First-principles data

Task: estimate the r2SCAN+U result for CsVF₅ (space group Pnma, no. 62).
Answer: bulk modulus 21 GPa

Q: What does r²SCAN give for Y₃InN₄ (space group R-3m, no. 166)?
A: The density is 6.43 g/cm³, the energy above competing phases is 41 meV/atom and the cohesive energy is 5.69 eV/atom.

Task: estimate the r2SCAN+U result for CuCd₃O₄ (space group Pm, no. 6).
Answer: volume 14.5 Å³/atom

Q: What does r²SCAN give for WMn₄Fe (space group Cmmm, no. 65)?
A: The bulk modulus is 120 GPa.